Calculated properties

compound, space group, case, method, remark, cell volume per atom [Å3/atom]
orthorhombic YAuSnS3, "Cmcm, #63", biaxially strained by -0.75% in the (001) plane, PBEsol, -, 23.1
monoclinic CoNiCu4Al4, "Cm, #8", under 1.5 GPa pressure, PBEsol, -, 12.8
Mg4Au3Al, R-3m, -, MS-PBEl, -, 17.9
MgMn2C, R3m, -, HISS, doubtful, 15.7